Simulation summary

## rhombohedral AlFBrI in R3m, rhombohedral
SevenNet-l3i5+D3(BJ) (machine-learned potential) results
lowest q = 0 optical phonon frequency ν$_{opt}$ (minus sign if imaginary): -197.8 cm-1

## HfIr in P4/mmm, on the lattice of NbIr
HSE12s results
lowest q = 0 optical phonon frequency ν$_{opt}$ (minus sign if imaginary): 139.1 cm-1

## AlGa2NAs2 in Imm2, +2.25% uniaxial strain along [100], other dimensions held
DFT (PBEsol) results
lowest q = 0 optical phonon frequency ν$_{opt}$ (minus sign if imaginary): 66.92 cm-1

## monoclinic MgHgZnCdTe$_{4}$ in Cm, monoclinic, -2% biaxial strain in the (010) plane
r2SCAN meta-GGA results
lowest q = 0 optical phonon frequency ν$_{opt}$ (minus sign if imaginary): 22.94 cm-1

## trigonal ZrPtS$_{2}$Se$_{2}$ in P3m1, trigonal
rVV10 results
lowest q = 0 optical phonon frequency ν$_{opt}$ (minus sign if imaginary): 29.09 cm-1

## orthorhombic Cu$_{2}$GeTe$_{3}$ in Imm2, orthorhombic, -1.5% uniaxial strain along [001]
PET-OMat-S (machine-learned potential) results
lowest q = 0 optical phonon frequency ν$_{opt}$ (minus sign if imaginary): 43.90 cm-1

## cubic PbWO$_{3}$ in Pm$\bar{3}$m, cubic
DFT (PBEsol) results
lowest q = 0 optical phonon frequency ν$_{opt}$ (minus sign if imaginary): 62.81 cm-1

## orthorhombic GaAlSb$_{2}$ in Pmn2$_{1}$, orthorhombic
DFT (PBEsol) results
lowest q = 0 optical phonon frequency ν$_{opt}$ (minus sign if imaginary): 39.64 cm-1
average κ$_{L}$ at room temperature: 26.05 W m⁻¹ K⁻¹
average κ$_{L}$ at room temperature (isotopically pure): 26.52 W m⁻¹ K⁻¹

## tetragonal FeGe$_{2}$ in I4/mcm, tetragonal
MACE-MPA-0 (machine-learned potential) results
lowest q = 0 optical phonon frequency ν$_{opt}$ (minus sign if imaginary): 117.3 cm-1

## orthorhombic PdAgO$_{2}$ in Pmmm, orthorhombic, -2% biaxial strain in the (001) plane
r2SCAN meta-GGA results
lowest q = 0 optical phonon frequency ν$_{opt}$ (minus sign if imaginary): 109.2 cm-1

## LaHBrI in R3m, at 1 GPa
rVV10 results
lowest q = 0 optical phonon frequency ν$_{opt}$ (minus sign if imaginary): 82.06 cm-1

## HfTeH2 in R-3m
rev-vdW-DF2 results
lowest q = 0 optical phonon frequency ν$_{opt}$ (minus sign if imaginary): 37.56 cm-1

## FeAuNi in I4mm
PET-OMat-S (machine-learned potential) results
lowest q = 0 optical phonon frequency ν$_{opt}$ (minus sign if imaginary): 106.1 cm-1

## NbNi2Si2 in I4/mmm, on the lattice of ZrNi2Si2
DFT (PBEsol) results
lowest q = 0 optical phonon frequency ν$_{opt}$ (minus sign if imaginary): 110.3 cm-1

## tetragonal ZrVC in I$\bar{4}$2d, tetragonal
PET-MAD-S 1.6 (machine-learned potential) results
lowest q = 0 optical phonon frequency ν$_{opt}$ (minus sign if imaginary): 71.26 cm-1

## monoclinic InGa$_{6}$P$_{4}$Sb$_{3}$ in Cm, monoclinic, on the lattice of InGa6As4Sb3
MACE-MPA-0 (machine-learned potential) results
lowest q = 0 optical phonon frequency ν$_{opt}$ (minus sign if imaginary): 46.70 cm-1